Simulation summary

Compound  Space group  System  Method  Remark  Result
Si2ON2  Cmc21  H on O's site  r²SCAN  this charge state isn't settled  distance from the H atom to its nearest neighbour, Si (charge -2) 1.58 Å; displacement of the H atom from the lattice site (charge -2) 1.50 Å
zinc-blende GeSi  -  hydrogen on the germanium site (HGe)  DD-RSH-CAM  -  distance from the H atom to its nearest neighbour, Si (charge -2) 1.49 Å; displacement of the H atom from the lattice site (charge -2) 1.15 Å
GeSi₃  P4̄m2, tetragonal  hydrogen on the germanium site (HGe), atomically ordered alloy  HSE06  this charge state isn't settled  distance from the H atom to its nearest neighbour, Si (charge +1) 1.48 Å; displacement of the H atom from the lattice site (charge +1) 1.04 Å